* gas-phase dissociation Ni(MeCp)⁻ → Ni + MeCp⁻: ωB97M-V//ωB97X-D3(BJ) (remark: not checked against measurements; a ground state's spin is unsure) fragmentation energy at 0 K 1.80 eV
* gas-phase elimination of atomic fluorine from NiFCl⁺ yielding NiCl⁺: ωB97M-V//ωB97X-D3(BJ) (remark: not checked against measurements; a ground state's spin is unsure) fragmentation energy at 0 K 2.14 eV
* the gas-phase dissociation Rh(NMe2)3⁺ → Rh(NMe2)2⁺ + NMe2: ωB97M-V//ωB97X-D3(BJ) (remark: not checked against measurements; the double hybrid and the other functionals disagree; a structure keeps a stray imaginary mode; a ground state's spin is unsure; spin-contaminated) fragmentation energy at 0 K 2.20 eV
* gas-phase dissociation Zn(iPr)2⁺ → Zn(iPr) + iPr⁺: ωB97M-V//ωB97X-D3(BJ) (remark: not checked against measurements) fragmentation energy at 0 K 2.10 eV
* AlCl(OH)⁺ + OH dissociation channel of isolated AlCl(OH)2⁺: ωB97M-V//ωB97X-D3(BJ) (remark: not checked against measurements) fragmentation energy at 0 K 1.86 eV
* gas-phase dissociation Ru(allyl)(cod)⁺ → Ru(allyl) + cod⁺, cod: 1,5-cyclooctadiene: ωB97M-V//ωB97X-D3(BJ) (remark: not checked against measurements) fragmentation energy at 0 K 5.26 eV
* gas-phase dissociation Hf(OiPr)4⁺ → Hf(OiPr)3 + OiPr⁺ (rearranged): ωB97M-V//ωB97X-D3(BJ) (remark: not checked against measurements) fragmentation energy at 0 K 2.09 eV
* gas-phase dissociation SiH2(OMe)⁻ → SiH2⁻ + OCH3: ωB97M-V//ωB97X-D3(BJ) (remark: not checked against measurements) fragmentation energy at 0 K 3.96 eV
* gas-phase dissociation WO(OMe)⁺ → W(OMe)⁺ + O: ωB97M-V//ωB97X-D3(BJ) (remark: not checked against measurements; a ground state's spin is unsure) fragmentation energy at 0 K 6.91 eV
* gas-phase dissociation WCp2H⁻ → WCpH + Cp⁻: ωB97M-V//ωB97X-D3(BJ) (remark: not checked against measurements) fragmentation energy at 0 K 4.13 eV
* AlBr3(CO)⁻(g) → AlBr3⁻(g) + CO(g): ωB97M-V//ωB97X-D3(BJ) (remark: not checked against measurements) fragmentation energy at 0 K 0.66 eV
* gas-phase dissociation RuEt⁺ (rearranged) → Ru⁺ + C2H5: ωB97M-V//ωB97X-D3(BJ) (remark: not checked against measurements; an atom's spin-orbit lowering may be too small) fragmentation energy at 0 K 2.49 eV
* gas-phase elimination of atomic hydrogen from NH3⁺ yielding NH2⁺: ωB97M-V//ωB97X-D3(BJ) (remark: not checked against measurements) fragmentation energy at 0 K 5.53 eV
* gas-phase dissociation Sn(iPr)(NMe2)2⁻ → Sn(NMe2)2⁻ + iPr: ωB97M-V//ωB97X-D3(BJ) (remark: not checked against measurements) fragmentation energy at 0 K 2.21 eV
* formation of the F⁺ fragment ion from gaseous RhFCl⁺ by neutral loss of RhCl: ωB97M-V//ωB97X-D3(BJ) (remark: not checked against measurements; a ground state's spin is unsure) fragmentation energy at 0 K 10.76 eV
* gas-phase fragmentation of the InF2Br⁻ anion to Br⁻ and neutral InF2: ωB97M-V//ωB97X-D3(BJ) (remark: not checked against measurements) fragmentation energy at 0 K 2.27 eV